Calculated properties

Calculations on the (010) monoclinic Al₂InGa₃Sb₆ surface (space group Cm) (6.6-Å-thick slab) with r2SCAN yield an electron affinity of 4.66 eV.
With PBEsol, we obtain for the (100) tetragonal CsHF₂ surface (6.1-Å-thick slab) an electron affinity of 1.18 eV.
Calculations on the (001) monoclinic LiScTe₄ surface (space group P2₁/c) (7.0-Å-thick slab) with PBEsol yield an electron affinity of 4.29 eV.
With MS2, we obtain for a sheet of 1T-HfS2 (space group P-3m1) (3 layers) an electron affinity of 5.26 eV.
Calculations on the (100) orthorhombic ordered InSe₀.₅S₀.₅ surface (space group Pmn2₁) (4.1-Å-thick slab) with SCAN yield an electron affinity of 4.50 eV.
With HSE06@PBE, we obtain for the (010) surface of SnGeO4 (space group Pmn21) (9.3 Å film) an electron affinity of 6.48 eV.
Calculations on the (0001) quartz-type GeO₂ surface (11.6-Å-thick slab) with LDA yield an electron affinity of 5.48 eV.
With PBE, we obtain for the (100) tetragonal In₂GaP₃ surface (space group I4̄m2) (4.0-Å-thick slab) an electron affinity of 3.63 eV.
With r2SCAN+D3(BJ), we obtain for the (110) orthorhombic LaSO surface (space group Cmce) (5.4-Å-thick slab) an electron affinity of 1.66 eV.
Calculations on the (110) 3C-AlN surface (9.2-Å-thick slab) with HSE06@PBE yield an electron affinity of 2.58 eV. As measured, AlN (P63mc) has an electron affinity of 1.9 eV.
With LDA, we obtain for the (001) B1 PbTe surface (19.7-Å-thick slab) an electron affinity of 4.06 eV. In the lab, PbTe (Fm-3m) shows an electron affinity of 4.6 eV.
With PBE+U, we obtain for the (010) monoclinic TaVO₅ surface (space group P2₁/m) (7.5-Å-thick slab) an electron affinity of 4.57 eV.
Calculations on the (11-20) surface of GaAlNAs (space group P3m1) (7.2 Å film) with PBE yield an electron affinity of 4.53 eV.
With LAK, we obtain for the (100) orthorhombic NbVO₅ surface (space group Pmn2₁) (7.4-Å-thick slab) an electron affinity of 4.87 eV.
With revPBE, we obtain for the (110) surface of YVO4 (space group I41/amd) (10.1 Å film) an electron affinity of 4.59 eV.
Calculations on the (100) tetragonal BiCuSeO surface (space group P4/nmm) (7.9-Å-thick slab) with r2SCAN yield an electron affinity of 3.71 eV.
With r2SCAN+D4, we obtain for the (112̄0) trigonal ordered Hg₀.₅Zn₀.₅Se₀.₅Te₀.₅ surface (space group P3m1) (4.3-Å-thick slab) an electron affinity of 3.38 eV.
With HSE06@PBE, we obtain for a two-dimensional crystal of rhombohedral InB₂N₃ (space group R3̄c) (number of layers: 3) an electron affinity of 3.00 eV.
Calculations on the (112̄0) hexagonal ScY₂AlO₆ surface (space group P6̄m2) (5.3-Å-thick slab) with r2SCAN+D3(BJ) yield an electron affinity of 1.57 eV.
Calculations on a sheet of MoTe4Br (space group P-1) (1 layer) with PBE+D3(BJ) yield an electron affinity of 4.09 eV.
With LDA, we obtain for a two-dimensional crystal of monoclinic InGa₅Te₆ (space group Cm) (1 monolayer) an electron affinity of 4.09 eV.
Calculations on the (112̄0) 2H-CuScO₂ surface (space group P6₃/mmc) (6.4-Å-thick slab) with PBEsol yield an electron affinity of 2.13 eV.
With HSE06@PBE, we obtain for a two-dimensional crystal of rhombohedral Bi₂Te₂Se (space group R3̄m) (1 monolayer) an electron affinity of 4.27 eV.
Calculations on the (110) surface of CuAlTe2 (space group I-42d) (4.2 Å film) with PBE+D3(BJ) yield an electron affinity of 3.67 eV.
With PBE, we obtain for the (10-10) surface of Ga3Al3As2PSb3 (space group P31m) (18.8 Å film) an electron affinity of 4.02 eV.
Calculations on a slab cut parallel to the (001) plane of ordered Hf₀.₅Ti₀.₅O₂ (about 7 Å thick, orientation given in the ordered crystal's axes, with selenium in place of the outermost oxygen) with PBEsol yield an electron affinity of 4.74 eV.
Calculations on a two-dimensional crystal of monoclinic NbOI₂ (space group C2) (number of layers: 2) with LDA yield an electron affinity of 4.76 eV.
With LDA, we obtain for the (112̄0) trigonal ordered Cd₀.₅Zn₀.₅Se surface (space group P3m1) (8.3-Å-thick slab) an electron affinity of 4.12 eV.
Calculations on a two-dimensional crystal of BiSbSeTe₂ with HSE06 (remark: doubtful) yield an electron affinity of 4.52 eV.
With LDA, we obtain for the (110) tetragonal ordered Ga₀.₅Al₀.₅N surface (space group P4/mmm) (10.3-Å-thick slab) an electron affinity of 4.15 eV.
Calculations on the (100) orthorhombic FeTeSe surface (space group Pmn2₁) (7.5-Å-thick slab) with MS2 (remark: doubtful) yield an electron affinity of 4.83 eV.
With vdW-DF-cx, we obtain for the (010) monoclinic LaTaO₄ surface (space group P2/c) (17.0-Å-thick slab) an electron affinity of 2.87 eV.